Simulation summary

Formula & System & Theory & Remark & Result \\
\hline
bare monoclinic HfO$_2$(001) substrate & ordered monolayer of the carboxylic acid C7H5F9O2 (R-COOH → RCOO* + H*, R = 1H,1H,2H,2H-perfluorohexyl, H* on a surface anion), packing density 2.53 molecules/nm², 2 per supercell & BEEF-vdW on rev-vdW-DF2 geometries & not checked against measurements; the surface may rebuild to a lower form; includes a rearrangement of the surface & per-molecule reaction energy ΔE$_r$ (from the uncoated surface and gaseous reactant, ΔE$_r$ < 0 favorable) -2.61 eV \\
pristine AlN(10$\bar{1}$0) & ordered monolayer of the carboxylic acid C12H24O2 (R-COOH → RCOO* + H*, R = undecyl, H* on a surface anion), packing density 3.24 molecules/nm², 1 per supercell & rev-vdW-DF2 & not checked against measurements & per-molecule reaction energy ΔE$_r$ (from the uncoated surface and gaseous reactant, ΔE$_r$ < 0 favorable) -5.34 eV; grafting energy per unit area from the vapour onto the ungrafted surface (negative = favourable) -17.3 eV/nm² \\
bare Ir(111) & ordered monolayer of the phosphonic acid C10H6F17O3P (R-PO(OH)2 → RPO3H* + ½ H2, R = 1H,1H,2H,2H-perfluorodecyl), 3.14 molecules per nm², 2 per cell & r2SCAN+rVV10 on rev-vdW-DF2 geometries & not checked against measurements; a thicker slab probably binds a little more strongly & per-molecule reaction energy ΔE$_r$ (from the uncoated surface and gaseous reactant, ΔE$_r$ < 0 favorable) -2.40 eV \\
pristine TiN(100) & ordered monolayer of the sulfonic acid C8H18O3S (R-SO3H → RSO3* + ½ H2, R = octyl), packing density 3.74 molecules/nm², 1 per supercell & r2SCAN+rVV10 on rev-vdW-DF2 geometries & not checked against measurements & per-molecule reaction energy ΔE$_r$ (from the uncoated surface and gaseous reactant, ΔE$_r$ < 0 favorable) -3.53 eV; work function of the bare surface 2.79 eV \\
pristine RuAl(110) & ordered monolayer of the carboxylic acid C7H6O2 (R-COOH → RCOO* + ½ H2, R = phenyl), packing density 3.19 molecules/nm², 2 per supercell & BEEF-vdW on rev-vdW-DF2 geometries & not checked against measurements; r2SCAN+rVV10's magnetism here may be an artefact; a carboxylate has bent over, and binds through its carbon too; a ring has leant over, and binds through its carbons & per-molecule reaction energy ΔE$_r$ (from the uncoated surface and gaseous reactant, ΔE$_r$ < 0 favorable) -1.00 eV \\
bare tetragonal SrTiO3(001), SrO-ended & ordered monolayer of the phosphonic acid C8H19O3P (R-PO(OH)2 → RPO3H* + H*, R = octyl, H* on a surface anion), packing density 4.95 molecules/nm², 3 per supercell & r2SCAN+rVV10 on rev-vdW-DF2 geometries & not checked against measurements & per-molecule reaction energy ΔE$_r$ (from the uncoated surface and gaseous reactant, ΔE$_r$ < 0 favorable) -3.51 eV \\
adsorbate-free Rh(111) surface & ordered monolayer of the phosphonic acid C6H6F9O3P (R-PO(OH)2 → RPO3H* + ½ H2, R = 1H,1H,2H,2H-perfluorohexyl), packing density 2.3 molecules/nm², 1 per supercell & r2SCAN+rVV10 on rev-vdW-DF2 geometries & not checked against measurements & per-molecule reaction energy ΔE$_r$ (from the uncoated surface and gaseous reactant, ΔE$_r$ < 0 favorable) -1.88 eV; work function of the bare surface 5.25 eV \\
bare Pt(111) & ordered monolayer of the alcohol C4H10O (R-OH → RO* + ½ H2, R = butyl), 4.28 molecules per nm², 2 per cell & r2SCAN+rVV10 on rev-vdW-DF2 geometries & not checked against measurements & per-molecule reaction energy ΔE$_r$ (from the uncoated surface and gaseous reactant, ΔE$_r$ < 0 favorable) 0.04 eV; work function of the bare surface 5.84 eV \\
bare monoclinic ZrO$_2$(001) substrate & ordered monolayer of the amine C18H39N (R-NH2 → RNH2*, R = octadecyl), packing density 2.48 molecules/nm², 2 per supercell & BEEF-vdW on rev-vdW-DF2 geometries & not checked against measurements; the surface may rebuild to a lower form; includes a rearrangement of the surface & per-molecule reaction energy ΔE$_r$ (from the uncoated surface and gaseous reactant, ΔE$_r$ < 0 favorable) -2.27 eV \\
clean α-Al$_2$O$_3$(1$\bar{1}$02) surface & ordered monolayer of the sulfonic acid C12H26O3S (R-SO3H → RSO3* + H*, R = dodecyl, H* on a surface anion), packing density 4.11 molecules/nm², 1 per supercell & optB88-vdW on rev-vdW-DF2 geometries & not checked against measurements & per-molecule reaction energy ΔE$_r$ (from the uncoated surface and gaseous reactant, ΔE$_r$ < 0 favorable) -4.82 eV \\
hydroxylated rutile SnO2(110), with 4.7 terminal OH and 4.7 bridging OH per nm² & ordered monolayer of the aminosilane C22H49NSi (O-H* + R-SiMe2(NMe2) → O-SiMe2R* + HNMe2, R = octadecyl), packing density 2.33 molecules/nm², 1 per supercell & optB88-vdW on rev-vdW-DF2 geometries & not checked against measurements; sensitive to the slab's thickness & per-molecule reaction energy ΔE$_r$ (from the uncoated surface and gaseous reactant, ΔE$_r$ < 0 favorable) -2.69 eV \\
pristine GaN(10$\bar{1}$0) & ordered monolayer of the phosphonic acid C12H24F3O3P (R-PO(OH)2 → RPO3H* + H*, R = 12,12,12-trifluorododecyl, H* on a surface anion), packing density 4.06 molecules/nm², 2 per supercell & optB88-vdW on rev-vdW-DF2 geometries & not checked against measurements; protons moved, so the layer isn't quite the equation's product & per-molecule reaction energy ΔE$_r$ (from the uncoated surface and gaseous reactant, ΔE$_r$ < 0 favorable) -5.79 eV \\